DFT results

The recoil ejection of SiF2(OH) from the surface of reconstructed a-SiO2 surface with OH, further modified with 4.1 HF per nm² (15.33 eV center-of-mass recoil of SiF2(OH) along the outward normal, with its Si atom 2.76 Å below the highest atom and 1 Si-O bond to the substrate, cell area 1.45 nm², T = 0 K, one trajectory) was studied in r2SCAN molecular dynamics (remark: a learned potential made the glass), where its Δr_max of the slab atoms as the ejected SiF2(OH) comes clear equals 3.61 angstrom. The recoil ejection of SiO from the surface of β-Si3N4 (10-10), starting from the bare surface, with 3 O in place of 2 N at 0.8 per nm² (E_kick = 14.74 eV away from the surface along its normal, on SiO as a whole incl. bridging ligands, single run, 3 Si-N and 1 O-Si anchoring bonds, Si 1.21 Å below the topmost atom, 1.32 nm² cell, 0 K) was studied in r2SCAN molecular dynamics, where its Δr_max of the slab atoms as the ejected SiO comes clear equals 1.17 angstrom. The recoil ejection of AlCl from the surface of initially bare α-Al2O3(0001), then modified (O replaced by 2 Cl: 2.9 per nm²) (kick along the outward normal to the group fragment of 1 Al and 1 Cl as a whole with ligands that it shared with its neighbours, which has 3 Al-O and 1 Cl-Al bonds to the surface and whose Al lies 2.31 Å below the highest atom, 1.37 nm² cell at 0 K, one trajectory after a recoil of 22.56 eV) was studied in r2SCAN molecular dynamics, where its largest displacement in the slab (as the fragment of 1 Al and 1 Cl comes clear) equals 0.74 Å. The recoil ejection of HfCl4 from the surface of initially bare amorphous HfO2, then modified (O replaced by 2 Cl: 2.5 per nm²) (kick along the outward normal to the group HfCl4 as a whole with ligands that it shared with its neighbours, which has 2 Hf-O and 4 Cl-Hf bonds to the surface and whose Hf lies 2.38 Å below the highest atom, 1.19 nm² cell at 0 K, one trajectory after a recoil of 12.88 eV) was studied in r2SCAN molecular dynamics (remark: may be off, as the trajectory didn't conserve energy well; a learned potential made the glass), where its Δr_max of the slab atoms as the ejected HfCl4 comes clear equals 2.53 angstrom.